Computed values

Within CCSD(T)//ωB97X-D3(BJ), gaseous TiF4(NCMe) (name: (acetonitrile)tetrafluorotitanium) (remark: not checked against measurements; the ion may have a lower form) is found to have an adiabatic electron affinity (anion is a weakly bound complex of fragments) of 1.59 eV. gaseous Cr(CO)5(NCMe) (name: (acetonitrile)pentacarbonylchromium) was studied in r²SCAN-D4//ωB97X-D3(BJ) (remark: not checked against measurements; the ion may have a lower form), where its adiabatic electron affinity (anion is a weakly bound complex of fragments) equals 1.42 eV.